## a-SiO2 terminated by OH at an areal density of 4.1 nm⁻², band of the bend of OH bonded to Si (one mode per cell) at the reacting site before the step O-H* + (O)2HfCl2* → (O)3HfCl* + HCl (earlier: HfCl4 binds at O-H and loses Cl as HCl, then the grafted group loses Cl as HCl to another O-H), cell covering 1.5 square nanometres
r²SCAN+rVV10 results
remark: not checked against measurements; one small patch, and a learned potential made the glass
out-of-plane IR intensity per cell: 22 km/mol